Computed values

Compound & System & Method & Remark & Forward barrier [eV] & Reverse barrier [eV] & Reaction energy (final less initial state) [eV] \\
\hline
V_O near the SiO$_{2}$/4H-SiC interface, polar (0001) and (000-1) faces & 3.1 Å into the amorphous SiO2 from interface 1, the Si face, (0001), of 4H-SiC against SiO2, total charge 0, reaction: Si-Si + HF → Si-F + H-Si & HISS & one path at one site in one model; not checked against measurements & 0.73 & 2.64 & -1.91 \\